Simulation summary

formula; symmetry; case; method; remark; vertical emission energy for recombination of a conduction band electron with the defect in charge state +4 [eV]; vertical defect-to-conduction-band transition energy, initial charge +3 [eV]
monoclinic hafnium oxide; #14; Mo at an interstitial site (Mo_i), net magnetization 2 μB (q = +4), 1 μB (q = +3); HISS; "the spin is unsure; an unsure charge correction; such values missed their lab check"; 3.21; 5.05